compound  case  method  remark  result
fcc Ir Σ3(112)[1-10] symmetrical tilt grain boundary with S solute  0.72 nm² per solute atom  r2SCAN  not checked against measurements  E_seg^FS (substitutional site in bulk Ir → most stable site on either fracture surface, negative = bound) -5.10 eV
Al-doped Ir(111)/bcc Ta(110) coincidence interface  one solute atom per 0.77 nm², with Ta strained 0.8% and -1.3% to fit a 6:5 surface-cell match at 19.5° rotation  r2SCAN  not checked against measurements; an idealized interface, with no sites tried inside the Ta; the conductor would break within itself first  energy change on moving the solute from a substitutional site in bulk iridium to the tantalum fracture surface (negative if bound) 1.48 eV
Al segregant at the Ti-terminated Ir(111)/TiN(111) coincidence interface  one solute atom per 1.02 nm², with TiN strained 0.8% and 0.8% to fit a 16:13 surface-cell match at 13.9° rotation  r2SCAN  not checked against measurements; an idealized interface, with no sites tried inside the TiN; the conductor would break within itself first  free-surface segregation energy of a solute from a substitutional site in bulk Ir to the Ir fracture surface (negative if bound) -0.54 eV